Relaxed structures from a DFT study of EtSH adsorbed on zinc-blende ZnS(110), with one H2S for each top Zn, a third of them split into SH and H

They can include metastable forms and reference structures, such as a clean host or a free molecule. Learned potentials proposed many of the starting structures, and made any amorphous part.

A slab (C2H18S37Zn30), relaxed in r2SCAN+rVV10 with the first 24 atoms held:
87
Lattice="11.3905 0 0 0 10.7391 0 0 0 31" pbc="T T F"
S 1.895 3.932 5.009
S 5.694 3.935 5.002
S 9.492 3.94 5
S 1.895 9.301 5.009
S 5.688 9.309 5
S 9.487 9.304 5.002
Zn 0.001 4.998 5.58
Zn 3.793 4.993 5.576
Zn 7.592 4.996 5.572
Zn 3.789 10.368 5.58
Zn 7.589 10.366 5.572
Zn 11.387 10.363 5.576
Zn 5.689 2.686 6.943
Zn 9.492 2.686 6.937
Zn 5.689 8.055 6.937
Zn 9.491 8.056 6.943
Zn 1.89 2.691 6.958
Zn 1.901 8.06 6.958
S 3.791 1.343 7.074
S 7.591 1.341 7.067
S 11.386 1.336 7.069
S -0.001 6.712 7.073
S 3.794 6.706 7.069
S 7.59 6.71 7.067
S 1.894 4.005 8.919
S 5.708 4.015 8.899
S 9.49 3.997 8.921
S 1.882 9.38 8.918
S 5.692 9.363 8.916
S 9.486 9.359 8.927
Zn 3.791 5.349 8.977
Zn 7.615 5.371 8.978
Zn 11.383 5.356 8.984
Zn 3.8 10.711 8.974
Zn 7.593 10.717 8.975
Zn 11.361 10.73 8.977
Zn 5.694 2.602 10.725
S 3.782 1.331 10.843
S 11.374 1.358 10.839
Zn 1.899 7.978 10.759
S 7.603 1.308 10.874
Zn 1.893 2.725 10.867
Zn 9.466 2.727 10.879
S 3.805 6.697 10.857
S 7.597 6.73 10.852
S 11.376 6.687 10.883
Zn 5.686 8.1 10.88
Zn 9.511 8.1 10.894
S 5.626 4.123 12.555
S 1.972 9.521 12.582
Zn 11.346 5.188 12.671
Zn 7.685 5.33 12.673
Zn 7.653 10.558 12.674
Zn 11.295 10.718 12.678
Zn 4.021 0.109 12.809
S 1.849 3.921 12.813
Zn 3.57 5.422 12.796
S 5.733 9.318 12.826
S 9.437 3.912 12.858
S 9.552 9.282 12.872
H 5.53 3.293 13.619
H 2.002 8.762 13.698
H 0.704 2.462 13.982
H 6.906 7.789 14.019
H 8.188 2.303 14.172
H 4.212 7.718 14.18
H 10.894 7.664 14.255
S 0.209 1.357 14.645
H 6.37 1.528 14.646
S 7.691 1.162 14.731
S 3.975 1.44 14.664
S 3.665 6.613 14.731
S 7.39 6.682 14.674
H 1.283 6.807 14.715
S 11.341 6.481 14.755
H 1.491 0.957 14.881
H 6.108 6.281 14.929
H 4.361 0.446 15.483
H 4.631 8.977 16.395
S 1.668 9.38 16.659
H 1.871 10.629 17.115
H 2.87 7.517 17.393
C 4.345 9.092 17.442
C 2.942 8.568 17.678
H 4.421 10.148 17.711
H 5.063 8.538 18.052
H 2.65 8.653 18.724

A slab (C2H18S37Zn30), relaxed in r2SCAN+rVV10 with the first 24 atoms held:
87
Lattice="11.3905 0 0 0 10.7391 0 0 0 31" pbc="T T F"
S 1.895 3.932 5.009
S 5.694 3.935 5.002
S 9.492 3.94 5
S 1.895 9.301 5.009
S 5.688 9.309 5
S 9.487 9.304 5.002
Zn 0.001 4.998 5.58
Zn 3.793 4.993 5.576
Zn 7.592 4.996 5.572
Zn 3.789 10.368 5.58
Zn 7.589 10.366 5.572
Zn 11.387 10.363 5.576
Zn 5.689 2.686 6.943
Zn 9.492 2.686 6.937
Zn 5.689 8.055 6.937
Zn 9.491 8.056 6.943
Zn 1.89 2.691 6.958
Zn 1.901 8.06 6.958
S 3.791 1.343 7.074
S 7.591 1.341 7.067
S 11.386 1.336 7.069
S -0.001 6.712 7.073
S 3.794 6.706 7.069
S 7.59 6.71 7.067
S 1.896 3.999 8.925
S 5.709 4.015 8.901
S 9.493 3.994 8.922
S 1.881 9.383 8.912
S 5.692 9.365 8.911
S 9.491 9.362 8.929
Zn 11.364 0 8.985
Zn 3.79 5.347 8.979
Zn 7.618 5.365 8.973
Zn 11.387 5.353 8.982
Zn 3.8 10.714 8.974
Zn 7.594 10.716 8.973
Zn 5.692 2.615 10.737
Zn 1.899 7.971 10.742
S 3.788 1.333 10.841
S 7.599 6.738 10.838
S 7.601 1.312 10.87
S 11.385 1.36 10.853
Zn 1.905 2.741 10.894
Zn 9.47 2.721 10.88
S 3.805 6.694 10.858
S 11.382 6.668 10.893
Zn 5.683 8.096 10.866
Zn 9.524 8.088 10.885
S 5.611 4.149 12.565
Zn 7.678 5.334 12.65
S 1.978 9.51 12.572
Zn 11.359 5.117 12.659
Zn 7.656 10.559 12.657
Zn 11.307 10.718 12.687
Zn 4.024 0.104 12.798
Zn 3.523 5.44 12.816
S 5.741 9.318 12.812
S 1.864 3.888 12.86
S 9.414 3.908 12.854
S 9.556 9.281 12.867
H 5.55 3.323 13.632
H 2.041 8.685 13.64
H 6.857 7.803 13.985
H 10.874 7.638 14.13
H 8.195 2.309 14.156
H 4.216 7.757 14.166
H 1.536 1.489 14.611
S 7.409 6.723 14.643
H 1.269 6.813 14.642
S 7.703 1.164 14.72
S 0.182 1.285 14.69
S 3.946 1.435 14.65
H 6.38 1.521 14.661
S 11.321 6.49 14.71
S 3.599 6.694 14.727
H 6.163 6.282 14.97
H 0.349 0.207 15.529
H 4.233 0.437 15.507
H 9.812 9.124 15.939
H 0.779 8.239 16.678
C 10.022 9.249 17.005
S 0.436 9.417 17.232
H 9.628 10.225 17.299
H 9.81 7.166 17.532
H 8.329 8.113 17.683
C 9.411 8.136 17.831
H 9.615 8.277 18.892

A slab (C2H18S37Zn30), relaxed in r2SCAN+rVV10 with the first 24 atoms held:
87
Lattice="11.3905 0 0 0 10.7391 0 0 0 31" pbc="T T F"
S 1.895 3.932 5.009
S 5.694 3.935 5.002
S 9.492 3.94 5
S 1.895 9.301 5.009
S 5.688 9.309 5
S 9.487 9.304 5.002
Zn 0.001 4.998 5.58
Zn 3.793 4.993 5.576
Zn 7.592 4.996 5.572
Zn 3.789 10.368 5.58
Zn 7.589 10.366 5.572
Zn 11.387 10.363 5.576
Zn 5.689 2.686 6.943
Zn 9.492 2.686 6.937
Zn 5.689 8.055 6.937
Zn 9.491 8.056 6.943
Zn 1.89 2.691 6.958
Zn 1.901 8.06 6.958
S 3.791 1.343 7.074
S 7.591 1.341 7.067
S 11.386 1.336 7.069
S -0.001 6.712 7.073
S 3.794 6.706 7.069
S 7.59 6.71 7.067
S 1.894 4 8.927
S 5.704 4.015 8.897
S 9.493 3.999 8.919
S 1.881 9.386 8.911
S 5.692 9.364 8.915
S 9.489 9.357 8.927
Zn 3.787 5.352 8.981
Zn 7.612 5.365 8.974
Zn 11.388 5.358 8.987
Zn 3.801 10.713 8.974
Zn 7.595 10.716 8.974
Zn 11.36 10.735 8.98
Zn 5.694 2.608 10.727
S 3.783 1.331 10.842
S 7.589 6.73 10.842
Zn 1.896 7.996 10.754
S 7.604 1.309 10.87
S 11.377 1.351 10.851
Zn 1.895 2.727 10.885
Zn 9.469 2.725 10.873
S 3.798 6.707 10.857
S 11.388 6.678 10.896
Zn 5.682 8.104 10.879
Zn 9.512 8.079 10.881
S 5.627 4.133 12.55
S 1.966 9.54 12.595
Zn 11.37 5.159 12.682
Zn 7.683 5.337 12.665
Zn 7.658 10.561 12.673
Zn 11.265 10.701 12.685
Zn 4.037 0.13 12.815
S 1.871 3.895 12.848
S 9.437 3.924 12.842
Zn 3.567 5.42 12.793
S 5.733 9.324 12.827
S 9.535 9.25 12.864
H 5.505 3.293 13.606
H 2.02 8.681 13.636
H 6.891 7.789 14.018
H 8.276 2.315 14.13
H 0.892 2.235 14.186
H 4.249 7.717 14.168
H 10.891 7.657 14.194
S 11.28 1.402 14.606
H 6.429 1.601 14.585
S 7.732 1.197 14.701
S 4.04 1.472 14.661
S 3.65 6.638 14.717
S 7.402 6.69 14.667
H 1.288 6.822 14.691
S 11.343 6.501 14.752
H 6.135 6.266 14.945
H 4.621 0.532 15.43
H 0.668 0.702 15.505
H 2.911 9.552 15.706
C 2.752 9.376 16.771
H 2.133 8.483 16.866
H 2.545 0.99 17.051
H 4.629 8.376 17.074
H 4.678 10.111 17.433
S 1.72 10.73 17.42
C 4.068 9.208 17.506
H 3.902 9.005 18.564

A slab (C2H18S37Zn30), relaxed in r2SCAN+rVV10 with the first 24 atoms held:
87
Lattice="11.3905 0 0 0 10.7391 0 0 0 31" pbc="T T F"
S 1.895 3.932 5.009
S 5.694 3.935 5.002
S 9.492 3.94 5
S 1.895 9.301 5.009
S 5.688 9.309 5
S 9.487 9.304 5.002
Zn 0.001 4.998 5.58
Zn 3.793 4.993 5.576
Zn 7.592 4.996 5.572
Zn 3.789 10.368 5.58
Zn 7.589 10.366 5.572
Zn 11.387 10.363 5.576
Zn 5.689 2.686 6.943
Zn 9.492 2.686 6.937
Zn 5.689 8.055 6.937
Zn 9.491 8.056 6.943
Zn 1.89 2.691 6.958
Zn 1.901 8.06 6.958
S 3.791 1.343 7.074
S 7.591 1.341 7.067
S 11.386 1.336 7.069
S -0.001 6.712 7.073
S 3.794 6.706 7.069
S 7.59 6.71 7.067
S 1.893 4.002 8.925
S 5.707 4.017 8.899
S 9.492 3.997 8.92
S 1.879 9.382 8.911
S 5.69 9.365 8.913
S 9.488 9.359 8.929
Zn 3.788 5.349 8.979
Zn 7.615 5.368 8.976
Zn 11.384 5.357 8.988
Zn 3.798 10.713 8.972
Zn 7.592 10.716 8.973
Zn 11.36 10.737 8.981
Zn 5.69 2.617 10.733
Zn 1.893 7.965 10.736
S 3.781 1.339 10.836
S 11.381 1.362 10.847
S 7.594 6.735 10.844
S 7.6 1.318 10.865
Zn 1.896 2.747 10.892
Zn 9.468 2.73 10.88
S 3.801 6.692 10.861
S 11.38 6.663 10.905
Zn 5.68 8.096 10.871
Zn 9.519 8.083 10.886
S 5.604 4.144 12.562
S 1.975 9.506 12.566
Zn 11.359 5.139 12.706
Zn 7.669 5.338 12.664
Zn 7.652 10.569 12.655
Zn 11.298 10.702 12.664
Zn 4.021 0.099 12.778
Zn 3.517 5.435 12.82
S 5.739 9.325 12.813
S 1.855 3.88 12.867
S 9.413 3.916 12.853
S 9.546 9.283 12.862
H 5.537 3.314 13.625
H 2.054 8.666 13.623
H 6.884 7.793 14.015
H 8.234 2.323 14.129
H 10.835 7.649 14.148
H 4.248 7.74 14.152
S 0.167 1.339 14.647
S 7.736 1.186 14.709
H 1.539 1.389 14.673
S 3.938 1.403 14.66
H 6.425 1.565 14.665
S 11.282 6.512 14.747
S 3.608 6.695 14.722
S 7.391 6.693 14.666
H 1.22 6.851 14.714
H 6.124 6.281 14.956
H 4.332 0.401 15.469
H 0.114 0.347 15.558
H 2.062 3.797 15.947
H 0.517 3.979 16.785
C 1.592 4.152 16.867
H 1.768 5.229 16.941
H 2.615 1.385 16.999
S 1.889 1.646 18.102
C 2.167 3.45 18.082
H 3.238 3.632 18.175
H 1.697 3.804 19.001

A slab (C2H18S37Zn30), relaxed in r2SCAN+rVV10 with the first 24 atoms held:
87
Lattice="11.3905 0 0 0 10.7391 0 0 0 31" pbc="T T F"
S 1.895 3.932 5.009
S 5.694 3.935 5.002
S 9.492 3.94 5
S 1.895 9.301 5.009
S 5.688 9.309 5
S 9.487 9.304 5.002
Zn 0.001 4.998 5.58
Zn 3.793 4.993 5.576
Zn 7.592 4.996 5.572
Zn 3.789 10.368 5.58
Zn 7.589 10.366 5.572
Zn 11.387 10.363 5.576
Zn 5.689 2.686 6.943
Zn 9.492 2.686 6.937
Zn 5.689 8.055 6.937
Zn 9.491 8.056 6.943
Zn 1.89 2.691 6.958
Zn 1.901 8.06 6.958
S 3.791 1.343 7.074
S 7.591 1.341 7.067
S 11.386 1.336 7.069
S -0.001 6.712 7.073
S 3.794 6.706 7.069
S 7.59 6.71 7.067
S 1.892 4 8.926
S 5.705 4.014 8.903
S 9.489 3.993 8.923
S 1.883 9.384 8.909
S 5.692 9.363 8.916
S 9.489 9.361 8.927
Zn 3.788 5.345 8.977
Zn 7.614 5.367 8.975
Zn 11.381 5.352 8.983
Zn 3.803 10.714 8.973
Zn 7.594 10.716 8.972
Zn 11.361 10.737 8.98
Zn 5.693 2.616 10.743
Zn 1.893 7.956 10.724
S 3.783 1.339 10.841
S 11.384 1.36 10.849
S 7.596 6.736 10.84
S 7.601 1.322 10.862
Zn 1.898 2.745 10.896
Zn 9.474 2.729 10.887
S 3.803 6.687 10.86
S 11.373 6.67 10.888
Zn 5.68 8.094 10.877
Zn 9.513 8.096 10.894
S 5.631 4.153 12.568
S 1.951 9.488 12.553
Zn 7.648 10.555 12.631
Zn 11.268 10.681 12.645
Zn 11.365 5.167 12.685
Zn 7.705 5.34 12.657
Zn 3.995 0.072 12.765
Zn 3.537 5.422 12.811
S 5.724 9.322 12.819
S 1.86 3.886 12.867
S 9.438 3.909 12.867
S 9.524 9.272 12.871
H 2.019 8.659 13.618
H 5.62 3.383 13.674
H 7.069 7.83 14.03
H 8.166 2.317 14.18
H 4.292 7.729 14.182
S 0.178 1.248 14.689
S 7.684 1.154 14.712
H 1.57 1.297 14.69
S 3.793 1.331 14.678
H 6.374 1.518 14.669
S 11.312 6.502 14.722
S 3.63 6.682 14.724
S 7.459 6.688 14.67
H 1.245 6.843 14.676
H 6.161 6.34 14.876
H 0.147 0.16 15.482
H 4.088 0.304 15.498
H 0.886 4.45 15.503
H 10.57 4.617 15.92
C 0.142 5.133 15.918
H 4.992 3.045 16.154
H 4.949 4.974 16.303
S 5.793 3.993 16.686
C 0.528 5.638 17.294
H 1.483 6.163 17.261
H 11.164 6.316 17.694
H 0.63 4.794 17.978

A slab (C2H18S37Zn30), relaxed in r2SCAN+rVV10 with the first 24 atoms held:
87
Lattice="11.3905 0 0 0 10.7391 0 0 0 31" pbc="T T F"
S 1.895 3.932 5.009
S 5.694 3.935 5.002
S 9.492 3.94 5
S 1.895 9.301 5.009
S 5.688 9.309 5
S 9.487 9.304 5.002
Zn 0.001 4.998 5.58
Zn 3.793 4.993 5.576
Zn 7.592 4.996 5.572
Zn 3.789 10.368 5.58
Zn 7.589 10.366 5.572
Zn 11.387 10.363 5.576
Zn 5.689 2.686 6.943
Zn 9.492 2.686 6.937
Zn 5.689 8.055 6.937
Zn 9.491 8.056 6.943
Zn 1.89 2.691 6.958
Zn 1.901 8.06 6.958
S 3.791 1.343 7.074
S 7.591 1.341 7.067
S 11.386 1.336 7.069
S -0.001 6.712 7.073
S 3.794 6.706 7.069
S 7.59 6.71 7.067
S 1.89 3.998 8.933
S 5.705 4.018 8.9
S 9.489 3.994 8.918
S 1.886 9.382 8.906
S 5.687 9.36 8.92
S 9.491 9.362 8.931
Zn 3.785 5.344 8.976
Zn 7.614 5.368 8.973
Zn 11.379 5.354 8.986
Zn 3.802 10.722 8.98
Zn 7.589 10.71 8.963
Zn 11.367 10.735 8.981
Zn 1.893 7.95 10.718
S 7.593 1.329 10.836
Zn 5.688 2.64 10.751
S 7.597 6.739 10.839
S 3.788 1.345 10.852
S 0.001 1.353 10.852
Zn 9.482 2.719 10.875
Zn 1.9 2.751 10.914
S 3.803 6.677 10.863
S 11.371 6.666 10.899
Zn 5.672 8.091 10.881
Zn 9.514 8.093 10.893
S 1.944 9.471 12.54
S 5.624 4.168 12.59
Zn 7.723 5.302 12.622
Zn 7.611 10.59 12.615
Zn 11.35 5.128 12.685
Zn 11.288 10.704 12.674
Zn 3.97 0.063 12.773
Zn 3.511 5.44 12.837
S 5.715 9.318 12.831
S 1.855 3.884 12.893
S 9.442 3.871 12.857
S 9.507 9.31 12.87
H 2.08 8.609 13.58
H 5.693 3.342 13.654
H 6.706 7.611 14.105
H 10.715 7.634 14.141
H 4.291 7.741 14.204
S 7.479 1.329 14.555
H 8.757 1.762 14.606
S 7.601 6.71 14.618
S 0.216 1.209 14.719
H 1.653 1.278 14.708
S 3.678 1.306 14.687
S 11.225 6.516 14.732
S 3.478 6.778 14.693
H 1.139 6.925 14.67
H 6.663 5.926 15.213
H 0.223 0.098 15.48
H 3.885 0.266 15.518
H 8.36 10.123 15.643
H 6.609 10.266 15.769
C 7.548 0.074 15.88
H 4.967 3.209 15.944
H 4.609 5.091 16.285
S 5.531 4.187 16.688
C 7.686 0.696 17.255
H 8.608 1.274 17.336
H 6.849 1.36 17.475
H 7.711 10.649 18.013
